Simulation summary

According to DFT (PBEsol), K2Rb2TeSe [Imma] has a mean atomic volume of 42.9 Å³/atom.
At the DFT (r2SCAN) level, ordered Cd0.25Hg0.75S [#160] shows a mean atomic volume of 26.0 Å³/atom.
At the DFT (r2SCAN) level, O6SeY2 [#121] shows a mean atomic volume of 13.5 Å³/atom.
According to HSE06+D3, C8H9ClN2O3 [P-1] has a mean atomic volume of 10.3 Å³/atom.